Computed values

Crystal	Space group	Case	Theory	Remark	Result
B2 MgAu	Pm-3m	at 12 GPa	DFT (PBE)	-	electronic density of states near the Fermi level (within about 0.2 eV) 0.255 states/eV per atom; Fermi velocity averaged over the Fermi surface 13.19 10⁵ m/s
GaS	-	sheet, +1.6% uniaxial strain in its plane, at right angles to a shortest lattice vector	revPBE+D3(BJ)	without LO-TO splitting	highest Γ-point phonon frequency 367 1/cm
As2Ga2InP	I-4m2	-	GFN1-xTB (tight binding)	-	lowest q = 0 optical phonon frequency ν_opt (minus sign if imaginary) 39.24 1/cm
Ni2PbV2	Pmc2_1	-	DFT (PBE)	-	enthalpy of formation 0.20 eV per atom